Calculated properties

[r²SCAN+rVV10//rev-vdW-DF2] atomic H adsorbed on Si-terminated CoSi2(111) precovered with 1.3 iPr-amd per nm², 1.49 nm² cell, iPr-amd: N,N'-diisopropylacetamidinate (remark: the same calculation in rev-vdW-DF2 missed its lab check on clean surfaces): formation energy referenced to gas-phase H2 = -0.50 eV
[r²SCAN+rVV10] β-Si3N4(0001) with NH2 and NH coverages of 6.0 and 6.0 nm⁻², band of the rock of CH3 bonded to C (mixed with the twist of CH2 bonded to C and Si; one mode per cell) at the reacting site after the step N-H* + Si(nPr)(OMe)3 → N-Si(nPr)(OMe)2* + MeOH, 1.5 nm² per periodic cell (remark: not checked against measurements; the product may have lower forms): per-cell infrared absorption intensity for light polarized normal to the surface = 0.6 km/mol
[r²SCAN+rVV10] COS adsorbed on the clean m-ZrO2(-111) surface, intact molecule, surface coverage 0.75 nm^-2 (remark: not checked against measurements): adsorption energy E_ads (negative = exothermic) = -1.41 eV
[PBEsol on r²SCAN+rVV10 geometries] a free-standing (101) film of 6 cation layers cut from tetragonal (P42/nmc) HfO2, indexed on a 3.6 × 3.6 × 5.2 Å cell, with 2 H2O taken up on each face, doped with 1 Si for Hf per 45 Å² cell, dopants in the second cation layer at the face with the lower vacuum level before doping (remark: the same calculation in r2SCAN+rVV10 missed its lab check): energy change on moving Si from the middle of the film to this site (negative if favorable) = -0.335 eV per Si
[r²SCAN+rVV10] amorphous SiO2 with 4.1 OH per nm², band of the bend of OH bonded to Si (the highest in wavenumber of 3 such; one mode per cell) at the reacting site before the step O-H* + Hf(NEtMe)4 → O-Hf(NEtMe)3* + HNEtMe, 1.5 nm² cell (remark: not checked against measurements; one small patch, and a learned potential made the glass): per-cell infrared absorption intensity for light polarized normal to the surface = 29 km/mol
[PBEsol ΔSCF on HSE06 geometries] SiO2 on Si(110), Si atom (bonded to 1 H at 1.49 Å and 3 Si at 2.35 to 2.38 Å; 4.2 Å from the defect's centre; 0.9 Å into the Si from the interface) at interstitial H (charge +1; 0.1 Å into the amorphous SiO2 from the interface) in a stack (remark: atoms' shifts narrowly missed their lab check; one small model of the interface; atoms move off their sites; the frozen core made Si's shifts 12% too large in test molecules): EB(Si 2p, with defect) − EB(Si 2p, same atom without defect) = 0.35 eV, initial-state component of the Si 2p CLS vs. the same atom in the defect-free cell = 0.38 eV, final-state relaxation contribution to the Si 2p BE shift vs. the same atom with no defect = -0.03 eV
[r2SCAN] amorphous In-Ga-Zn oxide (In:Ga:Zn = 1:3:6), Zn atom (bonded to 4 O; to 5 O without the defect; 3.15 Å from the defect) at interstitial H (charge -1; as a hydroxyl; nearest metals Zn at 2.4 Å, Ga at 2.4 Å, Ga at 2.6 Å, Ga at 2.8 Å and Zn at 3.1 Å) (remark: not checked against measurements; a learned potential made the glass; metals trap two of the electrons, and in HSE06 such forms are almost never as stable as charge +1; without the cell's charged background, about 0.2 eV higher per unit of positive charge; with the core hole its sign may differ): Zn 1s binding energy shift in the initial-state approximation, relative to the Zn mean in the pristine film = 0.10 eV, defect-induced initial-state shift in the Zn 1s binding energy of the same atom = 0.14 eV
[DD-PBE0 on HSE06 geometries] wurtzite gallium mononitride, (Sc_Ga–V_N) defect complex, charge +2, spin 1/2, about Cs symmetry, nucleus: Ga with 4 N at 1.93 to 2.04 Å, 5.13 Å from the atom with the most spin: CQ(⁶⁹Ga) = 24.4 MHz, local spin population from Voronoi analysis = 0.004 electrons
[r2SCAN] ZrSiO4 (I41/amd), F on O's site next to interstitial H, charge 0: Bader charge on a single Si atom at 1.5 Å from the defect centre = 3.08 e, Bader charge on a single Zr atom at 2.3 Å from the defect centre = 2.75 e, Bader charge on a single O atom at 2.3 Å from the defect centre = -1.49 e, Bader charge on a single Zr atom at 2.5 Å from the defect centre = 2.76 e, Bader charge on a single O atom at 2.6 Å from the defect centre = -1.48 e, Bader charge on a single O atom at 2.7 Å from the defect centre = -1.48 e
[ωB97M-V//ωB97X-D3(BJ)] GeH(CH3)3 + Al(CH3)3 → Ge(CH3)4 + AlH(CH3)2 (gas-phase ligand exchange): Eckart tunneling correction factor for the highest transition state at 100 °C = 1, Eckart tunneling correction factor for the highest transition state at 200 °C = 1, Eckart tunneling correction factor for the highest transition state at 300 °C = 1, Eckart tunneling correction factor for the highest transition state at 400 °C = 1
[DLPNO-CCSD(T)/CBS//B3LYP-D4 plus ωB97M-V/SMD solvation] acid-hydrolytic rupture of the Si–N linkage of SiF3-NHSiH3 (a molecular model of silicon nitride) by H3O⁺ in aqueous media, 2 extra explicit H2O, [etchant] = 1 M, associative pathway (remark: this method missed its lab check; the change with temperature is unreliable; ωB97M-V's Si-N barriers are far below those from measured etch rates): log10 of the per-bond transition state theory rate in s⁻¹ at 80 °C in 1 M etchant = 3.1, log10 of the per-bond transition state theory rate in s⁻¹ at 160 °C in 1 M etchant = 3.1
[r²SCAN on HSE06 geometries] 4H-SiC (P63mc), Ti on Si's site next to interstitial N, 4H polytype, charge 0, spin 1/2, on the quasi-cubic site of Si, about Cs symmetry, nucleus: C with 4 Si at 1.85 to 1.90 Å, 3.93 Å from the atom with the most spin, mean of 2 alike (remark: in a test radical the isotropic part was over 25% off the all-electron value): ¹³C isotropic hyperfine parameter a_iso = 14.2 MHz, ¹³C anisotropic hyperfine parameter b (A∥ = a + 2b) = 2.87 MHz
[r²SCAN+rVV10] amorphous Al2O3 with 7.2 F per nm², ligand transfer F* + BBr3 → Br* + BFBr2, which hands Br to a top Al atom (originally bonded to 2 O and 2 F), 1.11 nm² cell (remark: one patch of a glass that a learned potential made; the surface is metastable, as it has a lower form): new bromine–aluminum bond length in the product = 2.24 angstrom
[r²SCAN + Landauer transport] Mn in fcc Rh (at the Σ3 (112)[1-10] STGB), taking the place of rhodium atoms, 5.65 solute atoms per square nanometre (remark: this method missed its lab check on pure metals' clean boundaries; the solute hardly binds there; the solute's site lies off the boundary plane; what a magnetic solute adds depends strongly on the functional; may not be converged): spin-up specific resistance = 0.966 fΩ m², spin-down resistance-area product = 1.45 fΩ m²
[a collision-limit estimate on r²SCAN-D4//PBE0-D3(BJ)] gas-phase reaction TiCl(OMe)3 → Ti(OMe)3 + Cl (remark: not checked against measurements): log10 k∞ (s⁻¹), upper bound, 200 °C = -31.2, log10 k∞ (s⁻¹), upper bound, 300 °C = -22.7, log10 k∞ (s⁻¹), upper bound, 400 °C = -16.7
[r²SCAN on HSE06 geometries] HfZrO4 (Pc), Co on Hf's site, polar orthorhombic phase, Hf and Zr in alternate (001) planes, charge +1, spin 1, about C1 symmetry, nucleus: O with 2 Hf at 2.01 to 2.23 Å and 1 Zr at 2.16 Å, 4.01 Å from the atom with the most spin (remark: a lower, rearranged state exists; the ground state is unsure): eQV_zz/h at the ¹⁷O nucleus = 1.58 MHz, local spin population from Voronoi analysis = 0.050 electrons
[r2SCAN] amorphous In-Ga-Zn oxide (In:Ga:Zn = 2:3:1), Zn atom (bonded to 5 O; to 4 O without the defect; 2.34 Å from the defect) at interstitial H (charge -1; as a hydroxyl; nearest metals Zn at 2.3 Å, Zn at 2.4 Å, In at 2.6 Å, Ga at 2.6 Å and Ga at 2.7 Å) (remark: such values missed their lab check; a learned potential made the glass; metals trap two of the electrons, and in HSE06 such forms are almost never as stable as charge +1; includes a lasting rearrangement of the glass): zinc-67 quadrupolar coupling C_Q = -8.7 MHz, ηQ = 0.46
[r²SCAN-D4//ωB97X-D3(BJ)] gas-phase ion-pair formation e⁻ + SbH2(SMe) → SbH2⁻ + SMe⁺ (rearranged) + e⁻ (remark: not checked against measurements): thermodynamic threshold (T = 0 K) = 8.98 eV
[r²SCAN+rVV10] (001)-oriented polar orthorhombic HfO2 (space group Pca2_1) between short-circuited titanium-terminated TiN(111) electrodes, 8 cation planes thick, rock-salt TiN strained to fit the film, abrupt single-domain model, polarization counted from cubic fluorite, with 1/2 O added and 1/2 H added for each outermost cation at its top interface, polarized toward the top interface, planes counted from the interface that the polarization points away from (remark: not checked against measurements): average cation charge from Bader analysis in cation layer 1 = 2.18 e, average cation charge from Bader analysis in cation layer 2 = 2.65 e, average cation charge from Bader analysis in cation layer 3 = 2.65 e, average cation charge from Bader analysis in cation layer 4 = 2.66 e, average cation charge from Bader analysis in cation layer 5 = 2.66 e, average cation charge from Bader analysis in cation layer 6 = 2.65 e
[r²SCAN on HSE06 geometries] α-quartz GeO2 (P3121), F on O's site next to Hf on Ge's site, charge 0, spin 1/2, about C1 symmetry, nucleus: O with 1 Ge at 1.73 Å and 1 Hf at 1.93 Å, 3.39 Å from the atom with the most spin (remark: this charge is never the stable one): eQV_zz/h at the ¹⁷O nucleus = -5.43 MHz, local spin population from Voronoi analysis = 0.026 electrons
[HSE06 ΔSCF] Al2O3/Al0.25Ga0.75N(0001) stack, Ga atom (bonded to 4 N at 1.94 to 1.96 Å; 1.9 Å from the defect's centre; 1.6 Å into the Al0.25Ga0.75N from the interface at the N face (000-1) of Al0.25Ga0.75N) at an N dangling bond (backed by three Ga) (charge 0; spin moment 1 μB; 1.2 Å into the Al0.25Ga0.75N from the interface at the N face (000-1) of Al0.25Ga0.75N) in a stack (remark: atoms' shifts narrowly missed their lab check; one small model of the interface; the glass has partly ordered; the mean of any spin-split line): EB(Ga 2p, with defect) − EB(Ga 2p, same atom without defect) = -0.04 eV
[RPBE] lone Bi ad-atom on Au(100) (remark: the same calculation in r2SCAN+rVV10 missed its lab check on barriers): adatom migration barrier for hopping in the most favorable direction = 0.756 eV
[HISS] rutile titanium(IV) oxide (No. 136), Pd_Ti, spin-polarized, total moment 0 μB at charge state 0 and 1 μB at charge state -1 (remark: depends on the cell's size; such values missed their lab check): E_rel (q = 0, from the q = -1 geometry) = 1.15 eV, Huang–Rhys factor for lattice relaxation after the charge-state change -1 → 0, evaluated in charge state 0 = 16, effective phonon energy at charge 0, 0/-1 configuration coordinate = 67 meV, E_rel (q = -1, from the q = 0 geometry) = 1.13 eV, Huang–Rhys factor for lattice relaxation after the charge-state change 0 → -1, evaluated in charge state -1 = 16, effective phonon energy at charge -1, 0/-1 configuration coordinate = 65 meV
[LAK on r²SCAN geometries] amorphous Ga2O3 (a-Ga2O3), O atom (bonded to 3 Ga; 2.84 Å from the defect) at an O vacancy holding one H (charge +1; as H on metal; the missing O was bonded to 3 Ga; nearest metals Ga at 1.8 Å, Ga at 2.2 Å, Ga at 2.3 Å, Ga at 3.1 Å and Ga at 3.6 Å) (remark: such values missed their lab check; a learned potential made the glass): C_Q (e²qQ/h) of ¹⁷O = 5.97 MHz
[RPBE on rescaled r²SCAN geometries] Pt2Si (I4/mmm), free-standing 0.45 nm diameter [001] nanowire, 6 atoms per repeat, as Pt4Si2, 300 K, current along the wire (remark: not checked against measurements; partly reconstructed from the ideal cut; gapped, so only thermal carriers conduct and the value is very unsure): conductance in the ballistic limit = 0.662 G₀, Sharvin conductance per unit area = 0.322 ×10¹⁵ S/m², area-normalized ballistic conductance relative to bulk = 0.332, bulk-normalized conductivity (CRTA, same τ as bulk) = 0.112
[rev-vdW-DF2] magnesium cluster (n = 3) on a bare MgO(100) substrate, lowest-energy structure found, unreacted with the surface (remark: the same calculation in r2SCAN+rVV10 missed its lab check): cluster binding energy per atom vs. separated adatoms on the surface (positive = bound) = 0.08 eV, adatom detachment energy (one atom, final state an isolated adatom) = 0.24 eV, energy per atom relative to the bulk metal = 0.93 eV, per-atom atomisation energy of the adsorbed cluster into gas-phase atoms, leaving the clean slab = 0.44 eV
[ωB97M-V//ωB97X-D3(BJ)] gaseous CuF(hfac), name: fluoro(hexafluoroacetylacetonato)copper (remark: a ground state's spin is unsure): ΔE for cation relaxation from the neutral equilibrium structure = -0.41 eV
[PBEsol on HSE06 geometries] bixbyite diindium trioxide (No. 206), (Mg_In–N_O) defect complex, charge +2, spin 1, on the In site with 6 O at a mean 2.19 Å, about C1 symmetry, nucleus: N with 1 O at 1.26 Å, 1 Mg at 2.33 Å and 2 In at 2.51 to 2.55 Å, part of the defect and with the most spin: ¹⁴N isotropic hyperfine coupling constant = 12.3 MHz, ¹⁴N anisotropic hyperfine constant b (A∥ = a + 2b) = -15.5 MHz, e²Qq/h (¹⁴N) = 2.01 MHz, local spin population from Voronoi analysis = 1.143 electrons
[RPBE//rev-vdW-DF2] SiH2I2(a) → SiH2I(a) + I(a) on Si-terminated t-MoSi2(112) predosed to a coverage of 8.1 Cl atoms/nm², slab cell with a surface area of 1.24 nm² (remark: the surface itself rearranges; the layer rearranges into a higher form than its reference, and a lower one may exist; the layer rearranges into a lower form than its reference; the layer has a lower arrangement that the search missed; may include a further rebuilding of the surface; the barrier may be too low, as DFT didn't follow the whole path): reverse reaction barrier with respect to separately adsorbed products = 0.50 eV
[rev-vdW-DF2//r²SCAN+rVV10] Ge(100)-(2×1), with one H on each dimer atom, etch step (*Ge)2(*GeH)GeI + HI(g) → (*Ge)2GeI2 + *GeH2 (HI breaking the Ge-Ge dimer bond), 1.28 nm² cell (remark: not checked against measurements): adsorption energy E_ads before reaction (negative = exothermic) = -0.24 eV, reaction energy from separated reactants to product = -0.26 eV
[HSE06] substitutional carbon defect (C_Si) near the SiO2-on-SiC interface (4H polytype, (1-100) plane), d = 5.8 Å from interface 1 into a-SiO2, local coordination 4 × O (remark: one site in one model; includes a wider rearrangement of the stack; not converged with the cell's size; its depth differs with its charge; this method missed its lab check): defect level (+1/0) above EV of 4H-SiC = 0.01 eV, thermodynamic charge-transition level ε(+1/0) below the conduction-band minimum of 4H-SiC = 3.13 eV, +1/0 trap level above the valence band edge of amorphous SiO2 = 2.31 eV, trap level (+1/0) below EC of a-SiO2 = 5.16 eV
[r²SCAN with HSE06 band edges] lead(II) zirconate (No. 55), S_O, 4f site, 2-fold Zr coordination, mean distance 2.05 Å (remark: an unsure finite-size correction; a lower state may be missing; the host's gap is unsure): (0/6+) transition level above the valence band = 1.03 eV, (0/6+) transition level below the conduction band = 2.82 eV